Compound, Symmetry, Case, Method, Remark, Result
Si, Fd3̄m, "N_Si at a Lomer edge dislocation, Burgers vector 1/2⟨110⟩, line along ⟨110⟩, glide plane (001), core structure: 5/7 ring, one defect per 15.4 Å of line", r2SCAN meta-GGA, this method missed its lab check; the crystal between the cell's cores is strongly sheared, "binding energy to the dislocation (positive if they attract, Fermi level 0.21 eV above the valence band) 2.42 eV; binding energy to the dislocation (positive if they attract, Fermi level 0.54 eV above the valence band) 2.09 eV"
GaAs, F4̄3m, "zinc interstitial at the Ga-core 90-degree Shockley partial, Burgers vector 1/6⟨112⟩, line along ⟨110⟩, glide plane (111), core structure: glide set, with the double-period reconstruction, one defect per 16.0 Å of line", r2SCAN meta-GGA, this method missed its lab check in Si, "binding energy to the dislocation (positive if they attract, charge 0) 1.30 eV"